Computed values

## Ba3AgCdS3F3 [Pmmn, No. 59]
DFT (r2SCAN) results
magnetic moment: 0.00 Bohr magnetons per atom

## Au4GeAs7 [P1]
DFT (r2SCAN) results
magnetic moment: 0.00 Bohr magnetons per atom

## DyOF [P4/nmm, No. 129]
DFT (r2SCAN) results
remark: 4f moments left out
magnetic moment: 0.00 Bohr magnetons per atom

## Tl2Fe2O7 [Fd-3m, No. 227]
DFT (r2SCAN) results
magnetic moment: 0.00 Bohr magnetons per atom

## CaAlBO4 [Pnma, No. 62]
PBE0 results
magnetic moment: 0.00 Bohr magnetons per atom

## Ag [Pmmm, No. 47]
r²SCAN+rVV10 results
magnetic moment: 0.00 Bohr magnetons per atom

## LaNiO3 [P-62c, No. 190]
DFT (r2SCAN) results
magnetic moment: 0.00 Bohr magnetons per atom

## Ca7GdF16 [P-6m2, No. 187]
DFT (r2SCAN) results
remark: the magnetic order is undecided
magnetic moment: 0.28 Bohr magnetons per atom

## CrVO4-type InPO4 [Cmcm]
hybrid DFT (HSE06) results
magnetic moment: 0.00 Bohr magnetons per atom

## RbTi4GeO2Te2 [P4/mmm, No. 123]
DFT (r2SCAN) results
magnetic moment: 0.00 Bohr magnetons per atom

## CrTi2O5 [P-1]
r²SCAN+U results
magnetic moment: 0.00 Bohr magnetons per atom

## Ti3Ru2Pb2 [I4/mmm, No. 139]
DFT (r2SCAN) results
remark: the magnetic order is undecided
magnetic moment: 0.19 Bohr magnetons per atom

## W3PtC2 [P-6m2, No. 187]
DFT (r2SCAN) results
magnetic moment: 0.00 Bohr magnetons per atom

## Hf3Co34Ga33 [P4/m, No. 83]
DFT (r2SCAN) results
remark: the magnetic order is undecided
magnetic moment: 0.00 Bohr magnetons per atom

## Tb2Tc3Ga [P63/mmc]
DFT (r2SCAN) results
remark: 4f moments left out
magnetic moment: 0.00 Bohr magnetons per atom

## Ge11O16 [P1]
DFT (r2SCAN) results
magnetic moment: 0.00 Bohr magnetons per atom

## Sc2B2Bi [P-6m2, No. 187]
DFT (r2SCAN) results
magnetic moment: 0.00 Bohr magnetons per atom

## Mg5ZnO6 [C2/m, No. 12]
hybrid DFT (HSE06) results
magnetic moment: 0.00 Bohr magnetons per atom

## ZrIrAl [P-62m, No. 189]
hybrid DFT (HSE06) results
magnetic moment: 0.00 Bohr magnetons per atom

## Mn4GaSe4S4 [F-43m]
r²SCAN+rVV10 results
remark: the magnetic order is undecided
magnetic moment: 0.00 Bohr magnetons per atom

## La2EuZnO5 [I4/mcm, No. 140]
DFT (r2SCAN) results
remark: the magnetic order is undecided
magnetic moment: 0.78 Bohr magnetons per atom

## NiGe2 [Pnnm, No. 58]
DFT (r2SCAN) results
magnetic moment: 0.00 Bohr magnetons per atom

## HgCd4ZnTe2Se4 [Cm]
r²SCAN+rVV10 results
magnetic moment: 0.00 Bohr magnetons per atom

## HfFe6Si6 [Immm]
DFT (r2SCAN) results
magnetic moment: 0.00 Bohr magnetons per atom